r2SCAN with spin–orbit coupling predicts that potassium fluoroboratoberyllate (space group R-3c, rhombohedral) has a spin-orbit-induced spin splitting in the valence band of 0.00 meV, a linear-in-k valence-band spin-splitting parameter of 0.00 eV Å, a conduction band spin-splitting energy of 0.00 meV and a CB spin-splitting coefficient α of 0.00 eV Å.

r2SCAN with spin–orbit coupling gives Cl6 K2 Rb1 Tl3 (space group C2/m, monoclinic) a spin-orbit-induced spin splitting in the valence band of 0.00 meV, a linear-in-k valence-band spin-splitting parameter of 0.00 eV Å, a conduction band spin-splitting energy of 0.00 meV and a CB spin-splitting coefficient α of 0.00 eV Å.

r2SCAN with spin–orbit coupling predicts that Br8 Ca1 Pb1 Sr2 (space group P2/m, monoclinic) has a spin-orbit-induced spin splitting in the valence band of 0.00 meV, a linear-in-k valence-band spin-splitting parameter of 0.00 eV Å, a conduction band spin-splitting energy of 0.00 meV and a CB spin-splitting coefficient α of 0.00 eV Å.

r2SCAN with spin–orbit coupling gives K1 O5 Sb3 (space group P2_1/c, monoclinic) a spin-orbit-induced spin splitting in the valence band of 0.00 meV, a linear-in-k valence-band spin-splitting parameter of 0.00 eV Å, a conduction band spin-splitting energy of 0.00 meV and a CB spin-splitting coefficient α of 0.00 eV Å.

r2SCAN with spin–orbit coupling predicts that C10H8N2O4 (space group C2/c, monoclinic) has a spin-orbit-induced spin splitting in the valence band of 0.00 meV, a linear-in-k valence-band spin-splitting parameter of 0.00 eV Å, a conduction band spin-splitting energy of 0.00 meV and a CB spin-splitting coefficient α of 0.00 eV Å.

r2SCAN with spin–orbit coupling gives C11H11NO5Zn (space group P-1) a spin-orbit-induced spin splitting in the valence band of 0.00 meV, a linear-in-k valence-band spin-splitting parameter of 0.00 eV Å, a conduction band spin-splitting energy of 0.00 meV and a CB spin-splitting coefficient α of 0.00 eV Å.

r2SCAN with spin–orbit coupling predicts that C6H8Cl2O4Pb2 (space group P2_1/c, monoclinic) has a spin-orbit-induced spin splitting in the valence band of 0.00 meV, a linear-in-k valence-band spin-splitting parameter of 0.00 eV Å, a conduction band spin-splitting energy of 0.00 meV and a CB spin-splitting coefficient α of 0.00 eV Å.

r2SCAN with spin–orbit coupling predicts that As4 H3 K1 O12 (space group P1, triclinic) has a spin-orbit-induced spin splitting in the valence band of 0.00 meV and a conduction band spin-splitting energy of 0.00 meV.